Computed values

trigonal Li2SiF6 [#149] by r2SCAN with spin-orbit coupling → r2SCAN+SOC band gap 9.48 eV
hexagonal zirconium antimonide (ZrSb) [#194], NM calculation by r2SCAN → E_f -0.80 eV/atom
tetragonal Tl6SI4 [#128] by r2SCAN+rVV10 → ρ 7.31 g/cm3, energy above the convex hull of competing phases -11 meV per atom, cohesion energy 2.74 eV/atom
BaFe2Se4 [I4/m] by HSE06 → calculated E_g^dir 2.30 eV, ρ 4.92 g/cm3
AgHg2O2F [C2/m] by r2SCAN+rVV10 → ρ 9.12 g/cm3, energy above the convex hull of competing phases 112 meV per atom, cohesion energy 2.46 eV/atom
monoclinic Zn2GaGe2As5 [#5] by HSE06 → calculated bandgap 1.01 eV
orthorhombic lithium chromium oxide (LiCr2O4) [#26] by r2SCAN → volume per atom 9.5 Å³/atom
Mo2FeB2 [Pbam] by r2SCAN → magnetic moment 0.00 μ_B/atom
hexagonal thallium vanadium chloride (TlVCl3) [#194] by PBE → volume per atom 25.9 Å³/atom
hexagonal europium scandium niobium boride (EuScNbB6) [#183] by r2SCAN → maximum on-site magnetic moment 6.67 μ_B, J_s 0.00 T, abs((N_↑ − N_↓)/(N_↑ + N_↓)) at E_F 0.0 %, E(lowest non-FM order) − E(FM) -2 meV per magnetic atom
tetragonal copper aluminum telluride (CuAlTe2) [#122] by HSE06 → calculated bandgap 2.22 eV [measured: band gap = 2.06 eV]
LiAs3Se5 [P-1] by r2SCAN → QTAIM atomic charge q(Se) -0.52 e